When the V_{As}^× defect in Ga5AlN5As (space group #156) (supercell size: 48 atoms, reference: pure elements) is calculated with SevenNet-l3i5 (machine-learned potential), the defect formation enthalpy ΔHf is 0.12 eV.

When Hf2CoSi2 (space group C2/m) is calculated with GGA-PBEsol, the bulk elastic modulus is 180 GPa.

When Pd3CuGa2 (space group #123) is calculated with PET-OMat-S (machine-learned potential), the atomic volume is 14.5 Å³ per atom.

When Ga6Te4SeS (space group #8) is calculated with MACE-MPA-0+D3(BJ) (machine-learned potential), the Voigt–Reuss–Hill shear modulus is 13.36 GPa, the modulus of elasticity (Hill average) is 33.56 GPa and the isotropic Poisson ratio (VRH) is 0.256.

We ran rMS-RPBEl on the (100) Ba2NiB2O6 surface (space group #12) (12.3-Å-thick slab) and found that its maximum atom-resolved spin moment is 1.713 Bohr magnetons.

We ran r²SCAN on the Sn_{P} defect (site 3 of 3) in Ga6Al2N5P3 (space group #8) (1 out of 6) and found that its unit cell dimension a is 13.02 angstrom, its unit cell dimension b is 3.364 angstrom, its unit-cell edge length c is 12.02 angstrom, its average distance from the dopant site to its 4 nearest neighbors is 2.441 angstrom and its relative change in volume per atom is 2.613 %.

When PtAuAgZn (space group #99) is calculated with GGA-PBEsol, the density of states within about 0.2 eV of the Fermi energy is 0.265 states/eV per atom, the mean Fermi speed is 10.33 10⁵ m/s, the Voigt–Reuss–Hill shear modulus is 46.29 GPa, the modulus of elasticity (Hill average) is 127.0 GPa, the elastic tensor component C11 is 247.4 GPa and the elastic tensor component C12 is 107.7 GPa.

When the Sn_{Zn} defect (site 2 of 2) in 4H-ZnS (space group #186) (1 out of 16) is calculated with r²SCAN, the substitution energy E_sub is 2.76 eV.